DFT results

With HSE06 on r²SCAN geometries, we obtain for an O atom (bonded to 2 In and 2 Ga; 3.91 Å from the defect) at interstitial H (charge +1; as a hydroxyl; nearest metals Ga at 2.4 Å, Ga at 2.4 Å, Ga at 2.7 Å, In at 3.1 Å and Ga at 3.1 Å) in a-InGaZnO (In:Ga:Zn = 1:4:1) (remark: such values missed their lab check; a learned potential made the glass) a nuclear quadrupole coupling constant C_Q of ¹⁷O of -2.28 MHz.
With HSE06-D3(BJ)//r²SCAN+rVV10, we obtain for the reaction NH2* + H2S → SH* + NH3 (surface group's replacement) on amorphous Si3N4 with 4.3 NH2 and 4.3 NH per nm² (A_cell = 1.16 nm²) (remark: not checked against measurements; a higher saddle may lie on the way; its edge-sharing tetrahedra may be unusually reactive; one patch of a glass that a learned potential made) a barrier height ΔE‡ referenced to the adsorbed reactant state of 0.95 eV and a ΔE_TS (vs. separated reactants) of 0.33 eV.
With LAK on r²SCAN geometries, we obtain for an O atom (bonded to 1 Ga and 2 Zn; 2.78 Å from the defect) at interstitial H (charge -1; as H on metal; nearest metals Zn at 1.6 Å, Zn at 1.8 Å, Ga at 2.8 Å, Zn at 2.9 Å and Zn at 2.9 Å) in amorphous Ga-Zn-O with Ga:Zn = 1:1 (remark: such values missed their lab check; a learned potential made the glass; usually not the lowest form at this charge) a nuclear quadrupole coupling constant C_Q of ¹⁷O of 5.26 MHz.
Calculations on a surface O atom (bonded to 3 Hf, and to Ta of the adsorbate; 1.2 Å below the adsorbate-free surface's top heavy atom) beside intact adsorbed TaF5 on hydroxylated monoclinic HfO₂(1̄11) surface (2.3 terminal OH/nm², 2.3 bridging OH/nm²) (adsorbed at an areal density of 0.76/nm²) with r²SCAN ΔSCF on r²SCAN+rVV10 geometries (remark: its lab check passed, but had no case like this; partly dissociated, with a bond stretched by over 18%; a bond of the surface opens) yield an E_B(O 1s) (adsorbate-free surface E_vac = 0, calibrated to one experimental line) of 535.90 eV, a XPS chemical shift of O 1s from the substrate component of 0.70 eV, an O 1s BE shift from the substrate line (initial-state part only) of 0.47 eV and a ΔBE_final(O 1s) vs. substrate peak of 0.23 eV.
With r2SCAN meta-GGA, we obtain for a Ga atom (bonded to 4 O; 2.67 Å from the defect) at an O vacancy (charge 0; the missing O was bonded to 2 Ga; nearest metals Ga at 1.4 Å, Ga at 1.6 Å, Ga at 2.7 Å, Ga at 3.6 Å and Ga at 3.6 Å) in amorphous Ga₂O₃ (a-Ga₂O₃) (remark: such values missed their lab check; a learned potential made the glass; the sign means little, as η is near 1) a NQCC C_Q for Ga-71 of -21.0 MHz and an EFG asymmetry parameter η of 0.95.
With r²SCAN ΔSCF on r²SCAN+rVV10 geometries, we obtain for a C atom (bonded to H and 2 C; C-C 1.38 to 1.48 Å) of intact adsorbed Pt(MeCp)Me3 on clean Ge(100)-p(2×2) surface with asymmetric dimers (adsorbed at an areal density of 0.78/nm²) (remark: its lab check passed, but had no case like this; partly dissociated, with a bond stretched by over 18%; at best metastable, as a reacted form is lower; less sure, as electrons probably drifted into a level that the hole pulls down) an E_B(C 1s) (adsorbate-free surface E_vac = 0, calibrated to one experimental line) of 289.17 eV.
Calculations on polar orthorhombic Hf₀.₇₅Zr₀.₂₅O₂ (space group 29) with a cation-site Ti fraction of 6.25% (zero external stress, single Hf₂₃Zr₇Ti₂O₆₄ SQS cell, concerted ferroelectric switching by O migration across the cation layers via Pbcm) with HSE06 on r²SCAN+rVV10 geometries yield a calculated E_gap (at the transition state) of 4.7 eV.
Calculations on an O atom (neighbours In at 2.09 Å (which has 5 O), In at 2.14 Å (6 O), In at 2.18 Å (6 O), In at 2.31 Å (6 O)) in a-InGaZnO (In:Ga:Zn = 3:1:1) (quenched structure 7, no defects, broadening of 1 eV, energy axis shifted so the ZnO peak matches experiment) with r²SCAN with half a core hole (remark: such values missed their lab check; a learned potential made the glass) yield an onset energy of the oxygen K-edge NEXAFS spectrum at the 0.25 Mb level of 531.66 eV, a spectral centroid E_c of the oxygen K-edge absorption in the range 528 to 548 eV of 538.33 eV, a location of the 1st of 2 maxima in the O K-edge absorption cross-section of 534.0 eV and an O K-edge XAS peak position (peak 2 of 2) of 539.4 eV.
With r²SCAN on HSE06 geometries, we obtain for the Si–Ga complex (Si_{Al}–Ga_{Al}) in alpha-Al₂O₃ (0 charge state, S = 1/2, symmetry close to C3) (remark: this charge is never the stable one) a net unpaired spin on all aluminum atoms combined of 0.03 electrons, a net unpaired spin on all gallium atoms combined of 0.44 electrons, a net unpaired spin on all oxygen atoms combined of 0.53 electrons and a net unpaired spin on all silicon atoms combined of 0.00 electrons.
Calculations on IrCl(CO)₃* dissociation into IrCl(CO)₂* and CO* on Ir(111) with 5.8 preadsorbed NH per nm² (slab cell with a surface area of 1.03 nm²) with rev-vdW-DF2 (remark: this method missed its lab check on clean surfaces' barriers; a bond is so stretched that an adsorbate may be little more than its pieces; the layer rearranges into a higher form than its reference, and a lower one may exist) yield a transition-state energy relative to the adsorbed reactant of 0.32 eV.
Calculations on the Sn–Li complex (Sn_{Ga}–Li_{Zn}) in InGaZnO₄ [No. 10] (Ga and Zn ordered in rows, charge +1, spin 1/2, about C1 symmetry, nucleus: In with 6 O at 2.15 to 2.24 Å, 4.61 Å from the atom with the most spin) with PBEsol on HSE06 geometries yield a quadrupolar coupling constant C_Q of ¹¹⁵In of 192 MHz and a spin-up minus spin-down electron count in the atom's Voronoi cell of 0.000 electrons.
With r2SCAN meta-GGA, we obtain for B on Si's site next to C on Si's site in 4H-SiC [P63mc] (4H polytype, charge 0, C1 symmetry, local vibrational mode: the 5th highest of 5 found about its light atoms, mainly a stretch of C-C, in a phonon gap) (remark: further local modes may be missing) a fraction of the mode's kinetic energy on one C atom 1.69 Å from the defect C (larger fraction of 2 such atoms) of 0.46, a kinetic energy distribution (KED) fraction of the mode for C at 1.69 Å from the defect C (lower-share atom of 2) of 0.15 and a KE(defect C)/KE(mode) of 0.10.
With HSE06 hybrid DFT, we obtain for the In–B complex (In_{Ga}–B_{Ga}) in hexagonal GaN (charge +1, spin 1/2, about C1 symmetry, nucleus: N with 4 Ga at 1.95 Å, 2.98 Å from the atom with the most spin) a ¹⁴N Fermi contact hyperfine constant of 4.28 MHz, a nitrogen-14 anisotropic hyperfine parameter (A∥ − a)/2 of 2.50 MHz, an e²Qq/h (¹⁴N) of 0.21 MHz, an EFG asymmetry parameter η of 0.44, a spin-up minus spin-down electron count in the atom's Voronoi cell of 0.043 electrons and an integrated s spin density inside the atomic PAW sphere of 0.002 electrons.
With HSE06 hybrid DFT, we obtain for an Al vacancy near the SiO₂/polar-Al₀.₂₅Ga₀.₇₅N interfaces (1.4 Å inside Al₀.₂₅Ga₀.₇₅N from its N-polar (0001̄) interface with SiO₂ (interface 2), bonded to 4 N) (remark: one site in one model; the defect moves or rebonds away from this site; includes a wider rearrangement of the stack; this method missed its lab check) an ε(+1/0) − E_VBM, Al₀.₂₅Ga₀.₇₅N of 1.87 eV, an E_c − E(+1/0), Al₀.₂₅Ga₀.₇₅N of 1.85 eV, a thermodynamic charge-state transition energy (+1/0) measured from the valence band top of amorphous SiO₂ of 2.76 eV, an E_c − E(+1/0), amorphous SiO₂ of 4.72 eV, an ε(0/-1) − E_VBM, Al₀.₂₅Ga₀.₇₅N of 1.89 eV and an E_c − E(0/-1), Al₀.₂₅Ga₀.₇₅N of 1.83 eV.
Calculations on the reaction Al(CH3)2Cl* → Al(CH3)Cl* + CH3* on Al-terminated θ-CuAl2(001) precovered with 6.8 I per nm² (1.46 nm² cell) with r²SCAN+rVV10//rev-vdW-DF2 (remark: the same calculation in rev-vdW-DF2 missed its lab check on clean surfaces' barriers; the saddle has no imaginary mode on a rigid slab; the surface itself rearranges; the layer rearranges into a higher form than its reference, and a lower one may exist; it binds differently on the clean surface) yield a TS energy shift, covered minus clean surface, gas-referenced of 1.83 eV.
With rev-vdW-DF2, we obtain for Pt(CH₃)₂(CO)₂ adsorbed on Si-terminated PtSi(011) (axes b < a < c) with 5.7 I per nm² adsorbed beforehand (slab cell with a surface area of 1.58 nm²) (remark: a rough estimate, and no saddle) a barrier to passage of the molecule through the surface layer, measured from the gas phase of 0.92 eV.
Calculations on the Mg–B complex (Mg_{C}–B_{C}) in diamond (C) (q = 0, S = 1/2, approximate Cs symmetry) with r²SCAN on HSE06 geometries yield a net unpaired spin on all boron atoms combined of 0.00 electrons, a net unpaired spin on all carbon atoms combined of 0.94 electrons and a net unpaired spin on all magnesium atoms combined of 0.06 electrons.
Calculations on O interstitial near the amorphous Al₂O₃/amorphous InGa₃Zn₂O₈ interface (1.9 Å into the amorphous InGa3Zn2O8 from interface 1, bonded to 2 Ga + 1 Zn at charge +1, bonded to 1 Ga + 1 In + 1 Zn at charge -2) with HSE06 hybrid DFT (remark: one site in one model; the defect moves or rebonds away from this site) yield a total spin magnetic moment (q = 0) of 0.00 Bohr magnetons, a d_min of the O atom (bond to Ga, q = 0) of 1.841 Å and an intrinsic atomic orbital (IAO) partial charge of O in charge state 0 of -0.92 e.
With non-spin-polarized r²SCAN+rVV10//rev-vdW-DF2, we obtain for the reaction H2O* + I* → HI* + OH* on η2-CuAl(001) (remark: the same calculation in rev-vdW-DF2 missed its lab check; these minima needn't be the lowest) a forward energy barrier measured from the nearest reactant-side minimum along the reaction path of 1.435 eV and a reverse reaction barrier, E_b,rev, from the minimum reached by downhill relaxation from the TS to the product side of 0.029 eV.
With HSE06 hybrid DFT, we obtain for the vacancy–Y complex (Va_{O}–Y_{La}) in hexagonal La₂O₃ [No. 164] (charge +1, spin 1/2, on the O site with 6 La at a mean 2.73 Å, about Cs symmetry, nucleus: La with 7 O at 2.35 to 2.78 Å, 6.14 Å from the atom with the most spin, mean of 2 alike) a spin-up minus spin-down electron count in the atom's Voronoi cell of 0.001 electrons.
With r2SCAN meta-GGA, we obtain for S-doped Σ7 (0001) twist grain boundary in hcp Ru (solute concentration at the boundary of 1 atom/1.33 nm²) (remark: only its sign was checked against measurements) a solute-induced change in the work of separation per solute atom in the Rice-Wang model, lowest-energy site on either fracture surface (negative = embrittling) of -3.31 eV and a segregation-induced change in ideal work of fracture per unit area, solute at its most stable site on either fracture surface of -0.40 J/m2.
Calculations on an O atom (bonded to 3 In and 1 Ga; 3.97 Å from the defect) at interstitial H (charge -1; as H on metal; nearest metals In at 1.8 Å, In at 2.1 Å, In at 3.1 Å, Ga at 3.3 Å and Ga at 3.3 Å) in amorphous In-Ga-O with In:Ga = 1:1 with r2SCAN meta-GGA (remark: not checked against measurements; a learned potential made the glass; usually not the lowest form at this charge; includes a lasting rearrangement of the glass; without the cell's charged background, about 0.2 eV higher per unit of positive charge; with the core hole its sign may differ) yield an initial-state contribution to the O 1s binding energy shift from the average over O atoms in the defect-free film of -0.01 eV and an initial-state contribution to the O 1s binding energy shift, referenced to the same atom with no defect present of 0.15 eV.
With r2SCAN meta-GGA, we obtain for a Zn-on-C substitution (Zn_{C}) in Mo₂C [No. 60] a QTAIM atomic charge q(Zn) of -0.69 e, a local magnetic moment on Zn of 0 Bohr magnetons, an Ω_rel of 12.6 Å3, a minimum Zn-Mo distance of 2.34 Å and a minimum Zn-C distance of 3.00 Å.
With r2SCAN meta-GGA, we obtain for H_i in a-In-Hf-Zn-O (In:Hf:Zn = 3:1:2) (charge -1, H bonded to an O whose neighbours are Zn at 2.05 Å, Zn at 2.09 Å, Hf at 2.29 Å, next O at 1.72 Å from the H) (remark: a learned potential made the glass; this method's wavenumbers just missed their lab check) a harmonic O–H bond-stretching wavenumber of 3396 1/cm, an O–H bond distance of 0.982 Å and a net charge on H by Bader partitioning of 0.59 e.